{"formula": "cobalt diselenide", "case": "thin (001)-oriented layer, thickness ≈ 10 Å, S substituted for the outermost Se", "xc": "DFT (PBEsol)", "average nearest-neighbor distance [Å]": 2.256, "vertical height h between the lowest and highest atoms [Å]": 7.601, "first-neighbor distance from a substitutional site to the film's host atoms [Å]": 2.190}
{"formula": "In5AlAs2Sb4", "sg": "Pm", "xc": "r2SCAN meta-GGA", "a-axis length [Å]": 7.765, "unit-cell edge length b [Å]": 4.486, "c [Å]": 10.98}
{"formula": "CuAg3Cd2Si2S4Te4", "sg": "C2", "xc": "PET-OMAD-S+D3(BJ) (machine-learned potential)", "transverse sound velocity vt of the polycrystalline aggregate [km s⁻¹]": 1.694, "θD from the mean sound velocity [K]": 197.2}
{"formula": "ScTiHf2Pd12", "sg": "I4/mmm", "xc": "HSE06 hybrid DFT", "density of states within about 0.4 eV of the Fermi energy [states/eV per atom]": 0.088}